DFT results

Fr2(NO2)(NO3) [Ima2, No. 46] was studied in r2SCAN, where its N 2p PDOS per atom integrated over occupied states equals 2.2, its occupied N 2p band center relative to the valence band maximum equals -7.29 eV, its O 2p PDOS per atom integrated over occupied states equals 4.5 and its occupied O 2p band center relative to the valence band maximum equals -3.88 eV.
Within r²SCAN+rVV10, K2Sn2Se5 [C2/c, No. 15] is found to have a K 3p PDOS per atom integrated over occupied states of 6.0, an occupied K 3p band center relative to the valence band maximum of -13.20 eV, a Sn 5s PDOS per atom integrated over occupied states of 1.3, an occupied Sn 5s band center relative to the valence band maximum of -7.48 eV, a Sn 5p PDOS per atom integrated over occupied states of 2.1 and a Se 4p PDOS per atom integrated over occupied states of 4.7.
cubic magnesium nitride was studied in r2SCAN, where its N 2p PDOS per atom integrated over occupied states equals 5.1 and its occupied N 2p band center relative to the valence band maximum equals -1.39 eV.
Bi6CrO12 [R-3] was studied in r2SCAN, where its Bi 6s PDOS per atom integrated over occupied states equals 1.7, its occupied Bi 6s band center relative to the valence band maximum equals -8.39 eV, its Bi 6p PDOS per atom integrated over occupied states equals 1.3, its occupied Bi 6p band center relative to the valence band maximum equals -3.97 eV, its Cr 3d PDOS per atom integrated over occupied states equals 3.9 and its occupied Cr 3d band center relative to the valence band maximum equals -3.96 eV.
FeScIn2O6 [R3] was studied in r²SCAN+U, where its Fe 3d PDOS per atom integrated over occupied states equals 5.6, its occupied Fe 3d band center relative to the valence band maximum equals -5.51 eV, its Sc 3d PDOS per atom integrated over occupied states equals 1.2, its occupied Sc 3d band center relative to the valence band maximum equals -2.68 eV, its In 5s PDOS per atom integrated over occupied states equals 0.5 and its occupied In 5s band center relative to the valence band maximum equals -4.80 eV.
Within r²SCAN+rVV10, Ba4BiTe2Br [I4/mmm, No. 139] is found to have a Ba 5p PDOS per atom integrated over occupied states of 6.0, an occupied Ba 5p band center relative to the valence band maximum of -13.76 eV, a Bi 6s PDOS per atom integrated over occupied states of 1.8, an occupied Bi 6s band center relative to the valence band maximum of -9.29 eV, a Bi 6p PDOS per atom integrated over occupied states of 5.0 and an occupied Bi 6p band center relative to the valence band maximum of -0.74 eV.
Rh2NiSb [I4/mmm, No. 139] was studied in r2SCAN, where its Sb 5p PDOS per atom integrated over occupied states equals 3.2 and its occupied Sb 5p band center relative to the Fermi level equals -5.19 eV.
BaH4I2O10·2H2O [C2/c] was studied in r2SCAN, where its Ba 5p PDOS per atom integrated over occupied states equals 6.0, its occupied Ba 5p band center relative to the valence band maximum equals -9.71 eV, its H 1s PDOS per atom integrated over occupied states equals 0.3, its occupied H 1s band center relative to the valence band maximum equals -6.27 eV, its I 5p PDOS per atom integrated over occupied states equals 1.6 and its occupied I 5p band center relative to the valence band maximum equals -6.10 eV.
Within r2SCAN, KAs4O6(N3) [P6/mmm, No. 191] is found to have an O 2p PDOS per atom integrated over occupied states of 4.8, an occupied O 2p band center relative to the valence band maximum of -4.12 eV, a N 2p PDOS per atom integrated over occupied states of 3.2 and an occupied N 2p band center relative to the valence band maximum of -4.24 eV.
C4H14B5NO11 [P-1, No. 2] was studied in r²SCAN+rVV10, where its O 2p PDOS per atom integrated over occupied states equals 4.9, its occupied O 2p band center relative to the valence band maximum equals -3.62 eV, its N 2p PDOS per atom integrated over occupied states equals 3.6 and its occupied N 2p band center relative to the valence band maximum equals -6.86 eV.
Within r²SCAN+rVV10, PuS2Cl2 [C2/m] is found to have a Pu 6d PDOS per atom integrated over occupied states of 2.2, a Pu 5f PDOS per atom integrated over occupied states of 5.1, an occupied Pu 5f band center relative to the valence band maximum of -1.30 eV, a S 3p PDOS per atom integrated over occupied states of 4.1, an occupied S 3p band center relative to the valence band maximum of -2.76 eV and a Cl 3p PDOS per atom integrated over occupied states of 5.3.
Within r²SCAN+rVV10, PbSnS2 [Pmc21] is found to have a S 3p PDOS per atom integrated over occupied states of 4.6 and an occupied S 3p band center relative to the valence band maximum of -2.90 eV.
NaIn2UBr6 [R3, No. 146] was studied in r²SCAN+U, where its Br 4p PDOS per atom integrated over occupied states equals 5.4 and its occupied Br 4p band center relative to the valence band maximum equals -3.37 eV.
Within r2SCAN, TiTaNbPd [F-43m, No. 216] is found to have a Pd 4d PDOS per atom integrated over occupied states of 9.1 and an occupied Pd 4d band center relative to the Fermi level of -4.24 eV.
Within r2SCAN, DyZnPO [R-3m, No. 166] is found to have an O 2p PDOS per atom integrated over occupied states of 4.9 and an occupied O 2p band center relative to the valence band maximum of -4.54 eV.
HfFePdAl [F-43m, No. 216] was studied in r2SCAN, where its Al 3p PDOS per atom integrated over occupied states equals 2.5 and its occupied Al 3p band center relative to the Fermi level equals -3.14 eV.
ZrMo2O8 [P-31c] was studied in r²SCAN+rVV10, where its Zr 4d PDOS per atom integrated over occupied states equals 1.6, its occupied Zr 4d band center relative to the valence band maximum equals -3.10 eV, its Mo 4d PDOS per atom integrated over occupied states equals 3.4, its occupied Mo 4d band center relative to the valence band maximum equals -3.59 eV, its O 2p PDOS per atom integrated over occupied states equals 4.7 and its occupied O 2p band center relative to the valence band maximum equals -1.90 eV.
Tl2GaF5 [Cmcm, No. 63] was studied in r2SCAN, where its Ga 4p PDOS per atom integrated over occupied states equals 0.6, its occupied Ga 4p band center relative to the valence band maximum equals -4.19 eV, its F 2p PDOS per atom integrated over occupied states equals 5.6 and its occupied F 2p band center relative to the valence band maximum equals -2.65 eV.
Within r2SCAN, Mg2Ag3Ga2 [C2/m] is found to have an Ag 4d PDOS per atom integrated over occupied states of 9.8, an occupied Ag 4d band center relative to the Fermi level of -5.18 eV, a Ga 4s PDOS per atom integrated over occupied states of 1.4, an occupied Ga 4s band center relative to the Fermi level of -6.78 eV, a Ga 4p PDOS per atom integrated over occupied states of 3.2 and an occupied Ga 4p band center relative to the Fermi level of -2.85 eV.
C16H8Cl3Cu2N4S4Se4 [P-1, No. 2] was studied in r²SCAN+rVV10, where its H 1s PDOS per atom integrated over occupied states equals 0.6, its occupied H 1s band center relative to the Fermi level equals -7.68 eV, its Se 4p PDOS per atom integrated over occupied states equals 3.7, its occupied Se 4p band center relative to the Fermi level equals -4.64 eV, its S 3p PDOS per atom integrated over occupied states equals 3.7 and its occupied S 3p band center relative to the Fermi level equals -5.27 eV.
Within r²SCAN+rVV10, Cs2Ag2PdBr6 [C2/m, No. 12] is found to have a Br 4p PDOS per atom integrated over occupied states of 5.5 and an occupied Br 4p band center relative to the valence band maximum of -2.09 eV.
Sc7Ru2Te2 [Imm2, No. 44] was studied in r2SCAN, where its Sc 3d PDOS per atom integrated over occupied states equals 1.8, its occupied Sc 3d band center relative to the Fermi level equals -1.75 eV, its Ru 4d PDOS per atom integrated over occupied states equals 7.6, its occupied Ru 4d band center relative to the Fermi level equals -2.15 eV, its Te 5s PDOS per atom integrated over occupied states equals 1.7 and its occupied Te 5s band center relative to the Fermi level equals -12.46 eV.
Y4Mg5Sn6 [Cmc21, No. 36] was studied in r2SCAN, where its Y 4d PDOS per atom integrated over occupied states equals 2.1, its occupied Y 4d band center relative to the Fermi level equals -2.30 eV, its Sn 5s PDOS per atom integrated over occupied states equals 1.5, its occupied Sn 5s band center relative to the Fermi level equals -7.80 eV, its Sn 5p PDOS per atom integrated over occupied states equals 3.7 and its occupied Sn 5p band center relative to the Fermi level equals -2.41 eV.
Within r2SCAN, La2Pt3AuSi4 [P-4m2, No. 115] is found to have a La 5d PDOS per atom integrated over occupied states of 2.3, an occupied La 5d band center relative to the Fermi level of -2.88 eV, a La 4f PDOS per atom integrated over occupied states of 0.2, an occupied La 4f band center relative to the Fermi level of -2.25 eV, a Pt 5d PDOS per atom integrated over occupied states of 8.9 and an occupied Pt 5d band center relative to the Fermi level of -4.20 eV.
Within r²SCAN+U, FeSnSbO6 [P42nm, No. 102] is found to have a Sb 5s PDOS per atom integrated over occupied states of 0.7, an occupied Sb 5s band center relative to the valence band maximum of -8.31 eV, a Sb 5p PDOS per atom integrated over occupied states of 1.0, an occupied Sb 5p band center relative to the valence band maximum of -4.81 eV, an O 2p PDOS per atom integrated over occupied states of 5.1 and an occupied O 2p band center relative to the valence band maximum of -2.67 eV.
Within r2SCAN, Ca4Ag5Zn2 [P2/m, No. 10] is found to have an Ag 4d PDOS per atom integrated over occupied states of 9.9, an occupied Ag 4d band center relative to the Fermi level of -5.10 eV, a Zn 3d PDOS per atom integrated over occupied states of 10 and an occupied Zn 3d band center relative to the Fermi level of -7.57 eV.
Within r²SCAN+U, Cu2CrTi3(PO4)6 [P1] is found to have a Cu 3d PDOS per atom integrated over occupied states of 9.5, an occupied Cu 3d band center relative to the Fermi level of -2.80 eV, a Cr 3d PDOS per atom integrated over occupied states of 4.0, an occupied Cr 3d band center relative to the Fermi level of -3.21 eV, a Ti 3d PDOS per atom integrated over occupied states of 1.9 and an occupied Ti 3d band center relative to the Fermi level of -5.78 eV.
Within r2SCAN, Th2OsPt3Si4 [P-4m2, No. 115] is found to have a Th 6d PDOS per atom integrated over occupied states of 2.9, an occupied Th 6d band center relative to the Fermi level of -3.08 eV, a Th 5f PDOS per atom integrated over occupied states of 0.6, an occupied Th 5f band center relative to the Fermi level of -2.20 eV, an Os 5d PDOS per atom integrated over occupied states of 7.1 and an occupied Os 5d band center relative to the Fermi level of -2.90 eV.
Mg5Rh2 [Ibam, No. 72] was studied in r2SCAN, where its Rh 4d PDOS per atom integrated over occupied states equals 9.1 and its occupied Rh 4d band center relative to the Fermi level equals -2.03 eV.
Within r2SCAN, TiNbCuAu [P4mm, No. 99] is found to have a Ti 3d PDOS per atom integrated over occupied states of 2.8, an occupied Ti 3d band center relative to the Fermi level of -1.94 eV, a Nb 4d PDOS per atom integrated over occupied states of 4.4, an occupied Nb 4d band center relative to the Fermi level of -2.16 eV, a Cu 3d PDOS per atom integrated over occupied states of 9.6 and an occupied Cu 3d band center relative to the Fermi level of -3.46 eV.
Within r2SCAN, Ca8Sn2Bi [C2/m, No. 12] is found to have a Bi 6p PDOS per atom integrated over occupied states of 4.9 and an occupied Bi 6p band center relative to the Fermi level of -2.62 eV.
Cs4Ge(P2S6)2 [C2/c, No. 15] was studied in r²SCAN+rVV10, where its S 3p PDOS per atom integrated over occupied states equals 4.6 and its occupied S 3p band center relative to the valence band maximum equals -1.98 eV.